DFT results

When a potassium substitutional on lanthanum (K_La) (6-fold site) in rhombohedral Ti3La4O12 (space group R-3, No. 148) (1 out of 8) is calculated with DFT-PBEsol, the net magnetic moment of the simulation cell (spin only) is 1.998 Bohr magnetons and the max. atomic spin moment m_s is 0.160 Bohr magnetons.

When the (11-20) hexagonal FeCN2 surface (space group P63/mmc, No. 194) (slab thickness = 7.6 Å) is calculated with HISS (remark: not the ground state), the max. atomic spin moment m_s is 3.541 Bohr magnetons.

When a sheet of InGaSe2 (space group C2/m) (2 layers) is calculated with HSE12, the theoretical minimum direct energy gap is 2.414 eV.

When trigonal AlAgS2 (space group P3m1, No. 156) is calculated with RS-DDH, the theoretical largest energy gap near the Fermi level is 2.849 eV and the theoretical E_LUMO − E_HOMO is 2.849 eV. Experimentally, AlAgS2 (chalcopyrite, I-42d) has a band gap of 3.13 eV.

We ran N12 on the (10-10) hexagonal NiMoAs surface (space group P-62m, No. 189) (slab thickness = 20.6 Å) and found that its E_vac − E_F is 3.9 eV.

We ran DFT-HSE06 on a boron substitutional on carbon (B_C) (next to 2 Ta and 4 Ti) in orthorhombic ordered TiTa0.5Nb0.5C2 (space group Pmmm, No. 47) (1 out of 16) and found that its substitutional energy is 0.6 eV.

We ran HISS on monoclinic GaZn7Ag4Mg4 (space group C2, No. 5) (pair in the far arrangement) (remark: doubtful: it includes the strain energy of another functional's geometry) and found that its defect–defect interaction energy (negative if attractive) is 0.046 eV.

When monoclinic ordered Mg0.125Hg0.875S0.25Te0.75 (space group Pm, No. 6) is calculated with DFT-PBEsol, the formation energy per atom is -0.2 eV per atom.

When tetragonal AlFe3Si2 (space group P4/mmm, No. 123) is calculated with DFT-PBEsol, the density of states N(E) averaged over approximately E_F ± 0.4 eV is 0.625 states/eV per atom.

We ran DFT-r2SCAN on a gallium substitutional on thallium (Ga_Tl) (site 1 of 2) in cubic TlFrCl3 (space group Fm-3m, No. 225) (1 out of 8) and found that its substitutional energy is -1.5 eV.

We ran r²SCAN-L on hexagonal MoTiW2Te8 (space group P-6m2, No. 187) and found that its density of states N(E) averaged over approximately E_F ± 0.4 eV is 0.255 states/eV per atom.

When the (10-10) hexagonal Zr2Si surface (space group P-62m, No. 189) (slab thickness = 6.3 Å) is calculated with HSEsol, the density of states N(E) averaged over approximately E_F ± 0.2 eV is 1.080 states/eV per atom.

We ran PET-MAD-S 1.6 (machine-learned potential) on the (10-10) rhombohedral AlAgSe2 surface (space group R-3m, No. 166) (slab thickness = 5.4 Å) and found that its surface energy is 0.8 J/m^2.

When a calcium substitutional on barium (Ca_Ba) (12-fold site) in tI32-BaGe3 (1 out of 8) is calculated with DFT-r2SCAN, the lattice parameter a is 7.925 angstrom, the cell parameter along the c axis is 12.60 angstrom, the ⟨d_NN⟩ (dopant site, 12-fold coordination) is 3.351 angstrom and the relative change in volume per atom is 1.123 %.

When a palladium substitutional on calcium (Pd_Ca) in orthorhombic Cu2CaO3 (space group Pmmn, No. 59) (1 out of 8) is calculated with DFT-HSE06 (remark: doubtful: the cells may differ in a second way, such as a distortion that only some of them made, so their differences needn't come from the stated change), the density of states N(E) averaged over approximately E_F ± 0.4 eV is 0.143 states/eV per atom.

We ran SCAN+rVV10 on the (11-20) hexagonal Lu2O2Se surface (space group P63/mmc, No. 194) (slab thickness = 7.4 Å) (remark: doubtful: it includes the strain energy of another functional's geometry) and found that its surface energy is 1.3 J/m^2.

When a chlorine substitutional on tellurium (Cl_Te) (next to 1 Cd, 1 Pb and 4 Sn) in tetragonal SnCdPb2Te4 (space group P4mm, No. 99) (1 out of 16) is calculated with DFT-r2SCAN, the substitutional energy is -0.5 eV.

When a rhodium substitutional on nickel (Rh_Ni) in spinel Ni2GeO4 (1 out of 8) is calculated with AM05 (remark: doubtful: it includes the strain energy of another functional's geometry), the substitutional energy is 1.6 eV.

When LiSnBr3 (space group Cmc21) is calculated with r²SCAN+rVV10, the mean atomic volume is 31 Å^3/atom.

We ran DFT-HSE06 on the (100) tetragonal IrFeCaP2 surface (space group I-4m2, No. 119) (slab thickness = 5.8 Å) and found that its density of states N(E) averaged over approximately E_F ± 0.2 eV is 0.310 states/eV per atom.

We ran DFT-r2SCAN on a phosphorus substitutional on sulfur (P_S) (site 3 of 5) in a sheet of Mo3S5Te (1 out of 15) and found that its net magnetic moment of the simulation cell (spin only) is 1 Bohr magnetons and its max. atomic spin moment m_s is 0.205 Bohr magnetons.

When cubic In5MgO8 (space group F-43m, No. 216) is calculated with DFT-PBEsol, the density of states N(E) averaged over approximately E_F ± 0.4 eV is 0.078 states/eV per atom.

When orthorhombic Zn2Ni3La (space group Cmcm, No. 63) is calculated with MACE-MPA-0 (machine-learned potential), the formation energy per atom is -0.3 eV per atom.

When the (11-20) rhombohedral Cu3AgCo3 surface (space group R3m, No. 160) (slab thickness = 6.4 Å) is calculated with MS-PBEl, the density of states N(E) averaged over approximately E_F ± 0.2 eV is 0.514 states/eV per atom and the max. atomic spin moment m_s is 2.005 Bohr magnetons.

When monoclinic ordered ZrNbFe2As1.5P0.5 (space group Pm, No. 6) is calculated with DFT-PBEsol, the density of states N(E) averaged over approximately E_F ± 0.4 eV is 0.721 states/eV per atom and the formation energy referenced to the Pmn21 phases of ZrNbFe2P2 and ZrNbFe2As2 is 4.066 meV atom⁻¹.

When an iridium substitutional on mercury (Ir_Hg) in β-HgS (1 out of 16) is calculated with DFT-HSE06 (remark: doubtful: the moment doesn't fit the electron count, so bands are partly filled on this k-mesh), the theoretical E_LUMO − E_HOMO is 0.000 eV, the net magnetic moment of the simulation cell (spin only) is 2.75 Bohr magnetons and the max. atomic spin moment m_s is 1.535 Bohr magnetons.

We ran MS0 on a magnesium substitutional on indium (Mg_In) (next to 2 P and 2 Sb) in monoclinic ordered In0.4Ga0.6P0.4Sb0.6 (space group Cm, No. 8) (1 out of 6) and found that its theoretical largest energy gap near the Fermi level is 0.229 eV and its theoretical E_LUMO − E_HOMO is 0.000 eV.

When Co2Ni3Cu (space group P-3m1) is calculated with DFT-r2SCAN, the lattice parameter a is 4.944 angstrom, the cell parameter along the c axis is 6.091 angstrom, the mass density is 9.206 g/cc, the mean nearest-neighbour (NN) spacing is 2.460 angstrom and the shortest interatomic contact is 2.451 angstrom.

We ran DFT-HSE06 on a neutral molybdenum monovacancy (V_Mo) (site 3 of 4) in tetragonal Mo7Ti (space group P4/mmm, No. 123) (supercell of 32 atoms) and found that its density of states N(E) averaged over approximately E_F ± 0.4 eV is 0.558 states/eV per atom.

We ran optB88-vdW on a neutral antimony monovacancy (V_Sb) (site 2 of 3) in triclinic Sn2Ba2Sb3 (space group P-1, No. 2) (supercell of 28 atoms) and found that its density of states N(E) averaged over approximately E_F ± 0.4 eV is 0.341 states/eV per atom.

When a sheet of triclinic ReWS4 (space group P-1, No. 2) (2 ML) is calculated with HSE06+D3(BJ), the theoretical minimum direct energy gap is 0.772 eV.

We ran DFT-PBEsol on the (110) cubic PdRhScMg surface (space group F-43m, No. 216) (slab thickness = 11.2 Å) and found that its surface energy is 1.5 J/m^2.